Crystal	Case	Functional	Work function [eV]
orthorhombic PdSi	(100) face, Si termination above 2 Pd	DFT-r2SCAN	5.0